Simulation summary

## alpha-Al₂O₃ (space group #167), oxygen self-interstitial (Oᵢ), charge +1, spin 1/2, about C1 symmetry, nucleus: Al with 6 O at 1.81 to 1.98 Å, 2.44 Å from the atom with the most spin
HSE06 results
remark: the isotropic part lacks core polarization
²⁷Al isotropic hyperfine coupling constant: 5.07 MHz
b(²⁷Al) = (A_∥ − A_iso)/2: 1.62 MHz

## AlN, missing aluminum atom (VAl), charge -1, spin 1, about Cs symmetry, nucleus: Al with 4 N at 1.87 to 1.93 Å, 1.87 Å from the atom with the most spin, mean of 2 alike
HSE06 results
remark: the isotropic part lacks core polarization
²⁷Al isotropic hyperfine coupling constant: -13.8 MHz
b(²⁷Al) = (A_∥ − A_iso)/2: 0.47 MHz